a-SiO2 slab with 4.1 surface OH per nm², reaction OH* + MeSH → SMe* + H2O (MeSH = methanethiol), 1.45 nm² cell by optB88-vdW//r2SCAN+rVV10 (remark: r2SCAN+rVV10 missed its lab check on barriers; one patch of a glass that a learned potential made; the reference surface relaxed to a lower form; the slab has a lower form) => saddle-point energy relative to the isolated reactants 1.06 eV